Calculated properties

[r²SCAN] V3GaN in Pm-3m: magnitude of CQ(Ga) = 6.98 MHz, Ga NQR frequency ν_NQR (highest line) = 3.49 MHz, nitrogen electric field gradient (Vzz) = 0.37 ×10²¹ V/m², nitrogen electric field gradient (EFG) asymmetry parameter = 0.00, magnitude of CQ(N) = 0.183 MHz, N NQR frequency ν_NQR (highest line) = 0.137 MHz
[r²SCAN] ordered LaNi2Ge0.5Si1.5 in P-4m2: magnitude of CQ(Ge) = 52.3 MHz, Ge NQR frequency ν_NQR (highest line) = 8.71 MHz
[r2SCAN+rVV10] RbK2BiCl6 in R3: magnitude of CQ(Bi) = 10.4 MHz, Bi NQR frequency ν_NQR (highest line) = 1.73 MHz
[r²SCAN] HoCuGe in P6_3/mmc: magnitude of CQ(Ge) = 2.85 MHz, Ge NQR frequency ν_NQR (highest line) = 0.476 MHz
[r2SCAN+rVV10] RbLaMgSe3 in Cmcm: magnitude of CQ(La) = 41.9 MHz, La NQR frequency ν_NQR (highest line) = 8.84 MHz, magnesium electric field gradient (Vzz) = -1.33 ×10²¹ V/m², magnesium electric field gradient (EFG) asymmetry parameter = 0.16, magnitude of CQ(Mg) = 6.40 MHz, Mg NQR frequency ν_NQR (highest line) = 1.91 MHz
[r2SCAN+U+rVV10] CsTlMoCl6 in P312: magnitude of CQ(Cl) = 22.7 MHz, Cl NQR frequency ν_NQR (highest line) = 11.7 MHz
[r2SCAN+rVV10] K3Sc3NpTe8 in R-3m: magnitude of CQ(Sc) = 2.05 MHz, Sc NQR frequency ν_NQR (highest line) = 0.439 MHz
[r²SCAN] LaIr2GaSi in I4mm: magnitude of CQ(Ga) = 5.36 MHz, Ga NQR frequency ν_NQR (highest line) = 2.68 MHz, silicon electric field gradient (Vzz) = 2.00 ×10²¹ V/m², silicon electric field gradient (EFG) asymmetry parameter = 0.00
[r²SCAN] ScCrRh6 in P4/mmm: magnitude of CQ(Cr) = 2.50 MHz, Cr NQR frequency ν_NQR (highest line) = 1.25 MHz
[r²SCAN] KLi2SbS4 in I-42m: magnitude of CQ(Li) = 0.152 MHz, Li NQR frequency ν_NQR (highest line) = 0.076 MHz, antimony electric field gradient (Vzz) = -0.84 ×10²¹ V/m², antimony electric field gradient (EFG) asymmetry parameter = 0.00, magnitude of CQ(Sb) = 11.0 MHz, Sb NQR frequency ν_NQR (highest line) = 3.30 MHz
[r2SCAN+U+rVV10] RbBiCuBr6 in P1: magnitude of CQ(Bi) = 166 MHz, Bi NQR frequency ν_NQR (highest line) = 25.3 MHz, copper electric field gradient (Vzz) = 13.3 ×10²¹ V/m², copper electric field gradient (EFG) asymmetry parameter = 0.88, magnitude of CQ(Cu) = 70.7 MHz, Cu NQR frequency ν_NQR (highest line) = 39.7 MHz
[r²SCAN] TiNiPdCu in I-4m2: magnitude of CQ(Ni) = 5.56 MHz, Ni NQR frequency ν_NQR (highest line) = 2.78 MHz, palladium electric field gradient (Vzz) = 2.24 ×10²¹ V/m², palladium electric field gradient (EFG) asymmetry parameter = 0.00, magnitude of CQ(Pd) = 35.7 MHz, Pd NQR frequency ν_NQR (highest line) = 10.7 MHz
[r²SCAN] ZnAlB in P-3m1: magnitude of CQ(Al) = 2.82 MHz, Al NQR frequency ν_NQR (highest line) = 0.845 MHz, boron electric field gradient (Vzz) = 1.26 ×10²¹ V/m², boron electric field gradient (EFG) asymmetry parameter = 0.00, magnitude of CQ(B) = 1.23 MHz, B NQR frequency ν_NQR (highest line) = 0.617 MHz
[r2SCAN+rVV10] C8H7ClO2S in P2_1/c: magnitude of CQ(Cl) = 68.9 MHz, Cl NQR frequency ν_NQR (highest line) = 34.5 MHz
[r²SCAN] Ca8Mg2Cu in C2/m: magnitude of CQ(Cu) = 25.1 MHz, Cu NQR frequency ν_NQR (highest line) = 13.1 MHz
[r2SCAN+rVV10] SrHI in P4/nmm: magnitude of CQ(H) = 0.0036 MHz, H NQR frequency ν_NQR (highest line) = 0.0027 MHz, iodine electric field gradient (Vzz) = -2.45 ×10²¹ V/m², iodine electric field gradient (EFG) asymmetry parameter = 0.00, magnitude of CQ(I) = 40.8 MHz, I NQR frequency ν_NQR (highest line) = 12.2 MHz
[r2SCAN+rVV10] Sr2Pd3Bi4 in Fmmm: magnitude of CQ(Bi) = 251 MHz, Bi NQR frequency ν_NQR (highest line) = 40.2 MHz
[r2SCAN+U] NaLiPuCl5 in C2/c: magnitude of CQ(Li) = 0.025 MHz, Li NQR frequency ν_NQR (highest line) = 0.014 MHz
[r²SCAN] Ca2ZrPt3Ge4 in P-4m2: magnitude of CQ(Zr) = 10.4 MHz, Zr NQR frequency ν_NQR (highest line) = 3.13 MHz
[r2SCAN+rVV10] Fr2Rb2CuO2 in C2/m: magnitude of CQ(O) = 3.36 MHz, O NQR frequency ν_NQR (highest line) = 1.01 MHz
[r²SCAN] V4SnC2As in P-6m2: magnitude of CQ(As) = 77.2 MHz, As NQR frequency ν_NQR (highest line) = 38.6 MHz
[r²SCAN] V2Ni2Ga in Cmmm: magnitude of CQ(Ni) = 7.85 MHz, Ni NQR frequency ν_NQR (highest line) = 3.99 MHz, gallium electric field gradient (Vzz) = 6.96 ×10²¹ V/m², gallium electric field gradient (EFG) asymmetry parameter = 0.29, magnitude of CQ(Ga) = 28.8 MHz, Ga NQR frequency ν_NQR (highest line) = 14.6 MHz
[r2SCAN+U+rVV10] KCoMnCl5 in C2/c: magnitude of CQ(Co) = 19.6 MHz, Co NQR frequency ν_NQR (highest line) = 3.87 MHz, manganese electric field gradient (Vzz) = -4.29 ×10²¹ V/m², manganese electric field gradient (EFG) asymmetry parameter = 0.42, magnitude of CQ(Mn) = 34.2 MHz, Mn NQR frequency ν_NQR (highest line) = 9.95 MHz
[r²SCAN] TiTcGa in I4mm: magnitude of CQ(Tc) = 35.1 MHz, Tc NQR frequency ν_NQR (highest line) = 5.85 MHz, gallium electric field gradient (Vzz) = -4.96 ×10²¹ V/m², gallium electric field gradient (EFG) asymmetry parameter = 0.00, magnitude of CQ(Ga) = 20.5 MHz, Ga NQR frequency ν_NQR (highest line) = 10.2 MHz